crystal  symmetry  theory  remark  formation energy [eV/atom]
TaZrVO6  P4_2nm, no. 102  r²SCAN  -  -3.2
cubic antiperovskite Ca3GeO  -  SevenNet-0 (machine-learned potential)  -  -1.6
GaCuAu4As  P4/mmm, no. 123  HSE  doubtful: it relaxed to a cell whose proportions differ from the given one's by over 8%  0.0
SnPt3S8  P-3m1  r²SCAN+D3(BJ)  -  -0.5